When MgAlB4 [P6/mmm] (1 + 1 superlattice) is calculated with optB88-vdW, the DOS within ~0.4 eV of EF is 0.108 states/eV per atom. We ran r²SCAN on Ag2In2SeS3 [Pm] and found that its DOS within ~0.4 eV of EF is 0.053 states/eV per atom, its highest zone-center phonon frequency of the computed cell is 354.6 cm-1 and its enthalpy of mixing ΔH_mix from the Pmn21 end members AgInS2 and AgInSe2 is -1.375 meV per atom. We ran TASK on Ti6In2ON [Fm-3m] and found that its DOS within ~0.4 eV of EF is 0.594 states/eV per atom, its spin polarisation in the vicinity of the Fermi level is 37.48 % and its largest single-site spin moment (m_max) is 1.040 μ_B. We ran HSE on Y4FeRuNi2 [I4/mmm] and found that its DOS within ~0.4 eV of EF is 0.312 states/eV per atom, its isotropic shear modulus μ (Hill approximation) is 55.53 GPa, its isotropic Young's modulus in the Voigt–Reuss–Hill (VRH) scheme is 139.4 GPa, its isotropic Poisson ratio (VRH) is 0.255, its vL (polycrystal) is 4.976 km/s and its S-wave velocity of the polycrystalline material is 2.852 km/s. We ran HISS+SOC on CuPb2As3 [Cc] (+3% biaxial strain in the (010) plane) and found that its DOS within ~0.4 eV of EF is 0.126 states/eV per atom. We ran TASK on ZrWO4 [Pc] and found that its DOS within ~0.4 eV of EF is 0.307 states/eV per atom. When Ta2VCu [P42/mmc] is calculated with BEEF-vdW, the DOS within ~0.4 eV of EF is 1.204 states/eV per atom, the spin polarisation in the vicinity of the Fermi level is 6.17 % and the largest single-site spin moment (m_max) is 0.552 μ_B. When RbK3In4Pb2Sn2 [I4mm] is calculated with DFT-LDA (remark: doubtful), the DOS within ~0.4 eV of EF is 0.287 states/eV per atom.